* Ru(0001)-p(2×2)-O (θ = 1/4, hcp sites), surface Ru atom (bonded to H and 9 Ru, and to Si of the adsorbate; 1.1 Å below the adsorbate-free surface's top heavy atom) beside reacted SiH3(NEt2) (split into C4H11NSi (on O and Ru) and 2 × H (on Ru)), adsorbed at a surface density of 0.99 × 10¹⁴ per cm²: r²SCAN ΔSCF on r²SCAN+rVV10 geometries (remark: its lab check passed, but had no case like this; other products may be lower) core-level Ru 3d5/2 binding energy (from the Fermi level, calibrated to one measured line) 279.66 eV, core-level Ru 3d5/2 binding-energy shift (relative to the substrate's own line) -0.33 eV, initial-state part of the Ru 3d5/2 shift (relative to the substrate's own line) -0.49 eV, final-state (screening) part of the Ru 3d5/2 shift (relative to the substrate's own line) 0.16 eV